Calculated properties

LiAuC₂ (lithium gold carbide) (P6̄m2) / SOGGA / V/N: 15.6 A^3/atom
Pd₂CuZn₅ intermetallic (I4/mmm) / MACE-MPA-0 (machine-learned potential) / V/N: 14.0 A^3/atom
ordered LiAlTe₀.₅Se₁.₅ (C2) / PET-OMAD-S (machine-learned potential) / V/N: 24.4 A^3/atom
GdGa₃O₆ (gadolinium gallium oxide) (R3), uniaxial [0001] strain of +2.4% / HSE / V/N: 10.9 A^3/atom
Mg₂C₃ (magnesium carbide) (C2/m) / LDA / V/N: 10.4 A^3/atom
CdHfO₃ (cadmium hafnium oxide) (R3̄), under biaxial strain of +0.8% in the (101̄0) plane / GGA-PBEsol / V/N: 13.1 A^3/atom
GeMgO₈P₂ (C2/m), uniaxial [001] strain of -2% / r2SCAN-L / V/N: 10.3 A^3/atom
Mo₂Ru₃Al₂Rh intermetallic (Amm2) / GGA-PBEsol / V/N: 14.0 A^3/atom